First-principles data

1. InGaAl2O6 (R3), Zn substituting for Al (site 2 of 2), 1 in 8: PBE (remark: doubtful: it includes the strain energy of another functional's geometry) substitution energy 5.78 eV
2. Si7C (P-43m), Li substituting for Si (next to 1 C), 1 in 28: r2SCAN substitution energy 0.89 eV
3. hexagonal Hg3Li (P6_3/mmc, #194), Ag_Li center, under +1.2% of biaxial strain in the (0001) plane, 1 in 6: r2SCAN (remark: doubtful: it includes the strain energy of another functional's geometry) substitution energy 1.15 eV
4. Ba2SrTi3O9 (P4mm), Ga substituting for Ti (site 2 of 3), 1 in 6: PBE substitution energy 5.83 eV
5. WCu2P2Cl2, Nb_W center in a sheet, 1 in 4: r²SCAN+rVV10 (remark: doubtful: it includes the strain energy of another functional's geometry) substitution energy -1.36 eV
6. rhombohedral AlGaO3 (R3, #146), N_O center (site 2 of 2), 1 in 24: MACE-MPA-0 (machine-learned potential) substitution energy 4.69 eV
7. rhombohedral Zr2Hf2CN3 (R-3m, #166), O_N center (next to 3 Hf and 3 Zr), 1 in 12: WC (remark: doubtful: it includes the strain energy of another functional's geometry) substitution energy -1.12 eV
8. Pt4SSe7, Sb_Pt center (site 1 of 3) in a sheet, 1 in 8: PBE substitution energy 0.96 eV
9. wurtzite indium(III) phosphide (P6_3mc, #186), Ge_In center, 1 in 18: PBE+D3(BJ) (remark: doubtful: it includes the strain energy of another functional's geometry) substitution energy 0.98 eV
10. LTO lanthanum cuprate, Ag_Cu center, 1 in 4: PET-OMat-S (machine-learned potential) substitution energy 1.58 eV
11. low cristobalite (silicon dioxide), Ga_Si center, 1 in 8: PBE (remark: doubtful: it includes the strain energy of another functional's geometry) substitution energy 5.75 eV
12. Na3Ag2Cl5 (C2/m), Br substituting for Cl (site 1 of 3), 1 in 15: LDA (remark: doubtful: it includes the strain energy of another functional's geometry) substitution energy 0.33 eV